Calculated properties

We ran r2SCAN+U on Cs2NiIrO6 [P-3m1] and found that its ΔH_f is -1.16 eV/atom.

We ran DFT (r2SCAN) on ruthenium-99 Mössbauer spectra of Ir3RuY2P4 [P-4m2, tetragonal] and found that its isomeric shift of ruthenium referred to Ru metal is -0.53 mm/s, its nuclear quadrupole coupling constant of ruthenium is -0.44 mm/s, its V_zz at the Ru nucleus is -5.70 ×10²¹ V/m² and its η_Q(Ru) is 0.00.

We ran DFT (r2SCAN) on In3PdIr2Y3 [P-62m, hexagonal] and found that its worst-axis resistivity scaling figure of merit ρ_0 × λ is 25.6 ×10⁻¹⁶ Ω m².

We ran r2SCAN+rVV10 on ScTlFr2Br6 [Fm-3m, cubic] and found that its density-of-states mass of conduction electrons is 9.9 mₑ, its CB effective density of states at 300 K is 7.8e+20 per cm³, its spacing of the two lowest CBs is 0.00 eV, its hole eff. mass is 0.76 mₑ, its density of states effective mass of holes is 1.8 mₑ and its effective density of states for holes at T = 300 K is 5.9e+19 per cm³.